Simulation summary

Calculations on Al5Ru [P-62m] with GGA-PBEsol yield a lowest Γ-point phonon frequency excluding acoustic modes (imaginary reported as negative) of 134.9 1/cm, a basal-plane ρe-ph at room temperature of 34.38 μΩ-cm, a ρc (phonon-limited, 300 K) of 32.75 μΩ-cm, a λ of 0.471 and a conduction-electron mean free path at room temperature of 5.584 nm.
With SevenNet-0 (machine-learned potential), we obtain for PtCuAl2 [Cm] a Voigt–Reuss–Hill shear modulus of 27.72 GPa, a Young's modulus (Voigt–Reuss–Hill average) of 77.89 GPa, a Poisson's ratio (Hill) of 0.405, an aggregate compressional wave velocity VP of 4.375 km/s, a S-wave velocity of the polycrystalline material of 1.749 km/s and a θD^el of 242.9 K.
Calculations on MnZrF6 [R-3] (on the lattice of MnVF6) with r²SCAN yield a net magnetization of 0.62 Bohr magnetons per atom.
With PBE0, we obtain for AgIn2AsS2 [I-4m2] a calculated Eg of 1.45 eV.
With MACE-MPA-0 (machine-learned potential), we obtain for HW [P63/mmc] (under biaxial strain of -1.5% in the (0001) plane) an E_strained − E_unstrained of 4.820 meV/atom and an average in-plane normal stress (+ tensile, − compressive) of -5.609 GPa.
Calculations on Ba3CaSe4 [P4/mmm] (-3% uniaxial strain parallel to [110]) with GGA-PBEsol yield a calculated Eg of 1.61 eV.
Calculations on BIr6Y2 [Fm-3m] with HSE yield a near-Fermi-level density of states (DOS, window half-width ≈ 0.2 eV) of 0.336 states/eV per atom.
Calculations on AlCa2GeP [P21/m] with GGA-PBEsol (remark: without LO-TO splitting) yield a top zone-centre optical mode of 375 1/cm.
With PBEsol on HSE06 bands+SOC, we obtain for MgNOSc [P4/mmm] (+2.4% uniaxial strain parallel to [001]) an electron mobility μe at room temperature averaged over directions normal to the stress axis of 700.2 cm²/(V s), a direction-averaged hole drift mobility at room temperature of 306.3 cm²/(V s) and an average μh normal to the stress axis at room temperature of 444.0 cm²/(V s).
With HSE, we obtain for BiCa2O6Sb [R-3] (lattice fixed to that of Ba2BiSbO6) a calculated Eg (direct) of 3.759 eV.
With PET-OMat-S (machine-learned potential), we obtain for Cd4S2SeTe [C2/m] a volume per atom of 23.6 A^3/atom.
Calculations on Co4Ge4NbTa3 [P-43m] with r²SCAN yield a mean high-frequency relative permittivity of 18.74, an isotropically averaged refractive index n(λ → ∞) of 4.329 and a birefringence (ne − no) of 0.000.
Calculations on MgSe2Zn [R3m] with PBEsol on HSE06 bands+SOC (remark: doubtful) yield a μh in the basal plane at room temperature of 40.13 cm²/(V s), a hole mobility along the c axis at room temperature of 19.13 cm²/(V s), a ⟨μh⟩ in the strained plane (300 K) of 40.13 cm²/(V s) and a p-type carrier mobility at room temperature, perpendicular to the plane of applied strain of 19.13 cm²/(V s).
With MACE-MPA-0 (machine-learned potential), we obtain for Al2C3Ta [P-3m1] (under biaxial strain of +1% in the (10-10) plane) a lowest Γ-point phonon frequency excluding acoustic modes (imaginary reported as negative) of 69.11 1/cm.
With r²SCAN, we obtain for PdPtF6 [R-3] (-0.5% uniaxial strain along [0001]) a near-Fermi-level density of states (DOS, window half-width ≈ 0.2 eV) of 1.102 states/eV per atom.
With r²SCAN, we obtain for MnFe2Pd3 [P4/mmm] (remark: not the ground state) a B0 of 163 GPa.